formula & space group & case & functional & result \\
\hline
AlScN$_2$ & P4/mmm, no. 123 & - & PET-MAD-S 1.6+D3(BJ) (machine-learned potential) & lowest optical phonon at the zone centre (negative if imaginary) 194.7 cm⁻¹ \\
zinc blende cadmium selenide & F$\bar{4}$3m, no. 216 & under biaxial strain of +0.75% in the (111) plane & PET-OMat-S (machine-learned potential) & lowest optical phonon at the zone centre (negative if imaginary) 152.0 cm⁻¹ \\
spinel magnesium indium sulfide & - & - & PET-MAD-S 1.6 (machine-learned potential) & lowest optical phonon at the zone centre (negative if imaginary) 55.17 cm⁻¹ \\
AlKTe$_2$ & I4/mcm, no. 140 & +2% (001) biaxial strain, out-of-plane dimension fixed & PBEsol & lowest optical phonon at the zone centre (negative if imaginary) 55.84 cm⁻¹; mean electronic relative permittivity 6.385; long-wavelength refractive index (mean over directions) 2.527 \\
SnSi$_4$C$_5$ & P3m1, no. 156 & under biaxial strain of -2.4% in the (0001) plane & PBE & lowest optical phonon at the zone centre (negative if imaginary) 100.6 cm⁻¹ \\
HgSrPCl & Pmm2, no. 25 & - & MACE-MPA-0 (machine-learned potential) & lowest optical phonon at the zone centre (negative if imaginary) 38.48 cm⁻¹ \\
In3GaP4 & P-43m & -3% uniaxial strain along [110] & PBE & lowest optical phonon at the zone centre (negative if imaginary) 64.92 cm⁻¹ \\
Ga$_2$TeS & Fmmm, no. 69 & - & PET-MAD-S 1.6 (machine-learned potential) & lowest optical phonon at the zone centre (negative if imaginary) -49.46 cm⁻¹ \\
GaCd$_2$CuS$_4$ & I$\bar{4}$2m, no. 121 & - & PBE & lowest optical phonon at the zone centre (negative if imaginary) 63.27 cm⁻¹ \\
In$_2$PAs & P$\bar{4}$m2, no. 115 & +4.5% [001] uniaxial strain, lateral dimensions fixed & PET-OMAD-S (machine-learned potential) & lowest optical phonon at the zone centre (negative if imaginary) 61.97 cm⁻¹ \\
wurtzite indium antimonide & - & under biaxial strain of +1.6% in the (0001) plane & PBE+D3(BJ) & lowest optical phonon at the zone centre (negative if imaginary) 26.92 cm⁻¹ \\
tetragonal strontium carbide & - & [110] axis strained uniaxially by -1.5% & PBEsol+D4 & lowest optical phonon at the zone centre (negative if imaginary) 194.3 cm⁻¹ \\
Ge$_3$C & C2/m, no. 12 & - & PBE & lowest optical phonon at the zone centre (negative if imaginary) 88.09 cm⁻¹ \\
SiGe & P-6m2 & -0.5% biaxial strain in the (10-10) plane & GFN1-xTB (tight binding) & lowest optical phonon at the zone centre (negative if imaginary) 61.05 cm⁻¹ \\
ReTaB$_4$ & P$\bar{6}$m2, no. 187 & - & SevenNet-l3i5 (machine-learned potential) & lowest optical phonon at the zone centre (negative if imaginary) -197.5 cm⁻¹ \\
1T-MnLi$_2$O$_2$ & - & [0001] axis strained uniaxially by +1.5% & PBEsol & lowest optical phonon at the zone centre (negative if imaginary) 153.3 cm⁻¹ \\
CdZnS2 & P3m1 & - & PET-OMAD-S (machine-learned potential) & lowest optical phonon at the zone centre (negative if imaginary) 53.86 cm⁻¹ \\
MgHg$_2$STe$_2$ & Imm2, no. 44 & [100] axis strained uniaxially by +2% & MACE-MPA-0 (machine-learned potential) & lowest optical phonon at the zone centre (negative if imaginary) 18.57 cm⁻¹ \\
hexagonal diamond silicon & P6$_3$/mmc, no. 194 & under biaxial strain of +3% in the (0001) plane & PBEsol & lowest optical phonon at the zone centre (negative if imaginary) 94.27 cm⁻¹ \\
SnSrBr$_4$ & P4/nmm, no. 129 & - & rVV10 & lowest optical phonon at the zone centre (negative if imaginary) -38.24 cm⁻¹ \\
Sn3Ge3N8 & R-3m & - & PET-OMAD-S (machine-learned potential) & lowest optical phonon at the zone centre (negative if imaginary) 96.86 cm⁻¹ \\
ScSbSe$_2$Te & R3m, no. 160 & - & optB88-vdW & lowest optical phonon at the zone centre (negative if imaginary) 46.94 cm⁻¹ \\
W4SiGe5 & Imm2 & - & PET-OMAD-S (machine-learned potential) & lowest optical phonon at the zone centre (negative if imaginary) -89.42 cm⁻¹ \\
BaCaFe₂O₆ & P4/mmm & - & SevenNet-l3i5 (machine-learned potential) & lowest optical phonon at the zone centre (negative if imaginary) -70.62 cm⁻¹ \\